Calculated properties

According to HSE12s, trigonal TaHf7N4 (P3m1) has an electronic DOS in a window of about ±0.4 eV centered on the Fermi energy of 0.436 states/eV per atom.

At the LDA level, orthorhombic KUCuTe3 (Cmcm) shows an electronic DOS in a window of about ±0.4 eV centered on the Fermi energy of 1.173 states/eV per atom, a spin polarization near EF of 97.95 % and a largest local spin magnetic moment μ_spin of 1.957 μ_B.

At the AM05 level, Ni2In (Pnma) (+1.5% uniaxial strain along [001], other dimensions held) shows an electronic DOS in a window of about ±0.4 eV centered on the Fermi energy of 0.842 states/eV per atom.

According to HSE06, trigonal Cu6Hf2TaAs6 (P-31m) (biaxially strained by +3% in the (11-20) plane) has an electronic DOS in a window of about ±0.4 eV centered on the Fermi energy of 0.262 states/eV per atom.

At the LDA level, tetragonal VSn4 (I-42m) shows an electronic DOS in a window of about ±0.4 eV centered on the Fermi energy of 0.652 states/eV per atom.

At the r2SCAN level, orthorhombic Au6Mn5 (Immm) (under 4 GPa) shows an electronic DOS in a window of about ±0.4 eV centered on the Fermi energy of 0.402 states/eV per atom, a spin polarization near EF of 1.05 % and a largest local spin magnetic moment μ_spin of 4.061 μ_B.

At the HLE17 level, tetragonal HfTaO4 (P4/nmm) shows an electronic DOS in a window of about ±0.4 eV centered on the Fermi energy of 0.728 states/eV per atom.

At the r2SCAN level, SrCa3Hf4Sb8 (R-3m) (at 4 GPa) shows an electronic DOS in a window of about ±0.4 eV centered on the Fermi energy of 0.193 states/eV per atom.

According to PBEsol, monoclinic LaTlS2 (P2/m) (P2/m ordered phase, 67% dissimilar pairs) has an electronic DOS in a window of about ±0.4 eV centered on the Fermi energy of 0.311 states/eV per atom and a ΔE relative to the R-3m configuration of 161.6 meV/atom.

According to r2SCAN, tetragonal Fe4N3 (I4/mmm) (AFM, alternating (110) planes) has an electronic DOS in a window of about ±0.4 eV centered on the Fermi energy of 0.899 states/eV per atom, a spin polarization near EF of 13.63 % and a largest local spin magnetic moment μ_spin of 2.382 μ_B.

At the r2SCAN level, tetragonal CoRh6Pd (P4/mmm) shows an electronic DOS in a window of about ±0.4 eV centered on the Fermi energy of 1.336 states/eV per atom, a spin polarization near EF of -1.27 % and a largest local spin magnetic moment μ_spin of 2.228 μ_B.

At the r2SCAN level, Pt5PdCo6 (Immm) (+2.4% biaxial strain in the (001) plane, other dimensions held) shows an electronic DOS in a window of about ±0.4 eV centered on the Fermi energy of 0.836 states/eV per atom, a spin polarization near EF of -62.85 %, a largest local spin magnetic moment μ_spin of 2.245 μ_B and an average in-plane stress (tensile positive) of 8.221 GPa.